Compound	Space group	Case	Method	Remark	Result
monoclinic La₂TaNbO₈	Cm, #8	-	DFT (PBEsol)	-	electron band mass 1.08 m0
PdNi2ZnCd2	I4mm	-	r2SCAN+rVV10	-	V/N 14.2 Å^3/atom
orthorhombic HfZr₂VN₄	Pmmm, #47	lattice parameters set to HfZr₂TiN₄ values	hybrid DFT (HSE06)	-	DOS within ~0.2 eV of EF 0.182 states/eV per atom; spin polarisation in the vicinity of the Fermi level -14.71 %; highest spin magnetic moment among all atomic sites 2.082 μB
hexagonal NaICl₂	P6₃/mmc, #194	-	SCAN+rVV10	doubtful: it includes the strain energy of another functional's geometry	E_form -1.25 eV/atom